Computed values

When InAlP2 (001) covered by LaSn3 is calculated with r2SCAN with HSE06 band edges (remark: this method failed its lab check), the n-SBH is 0.76 eV and the p-SBH is 1.47 eV.
We ran r2SCAN+rVV10 with HSE06 band edges on HfNI/HfNCl bilayer (remark: this method failed a lab check: barrier for holes) and found that its VBM of HfNCl relative to HfNI is -2.280 eV.